21R-carborundum, Bi_Si (site 2 of 7), 14.3% Bi substitution by DFT (r2SCAN) -> average of the 4 shortest interatomic distances from the doping site 2.426 angstrom, ΔV/V (per-atom volumes) 17.02 %